First-principles data

| Formula | System | Functional | net atomic charge of Na from Bader analysis, defect charge state +1 [e] |
|---|---|---|---|
| cubic gallium(III) antimonide | Na in an interstitial position | r2SCAN+rVV10 | 0.80 |
| hawleyite (cadmium monosulfide) | Na in an interstitial position | r²SCAN | 0.82 |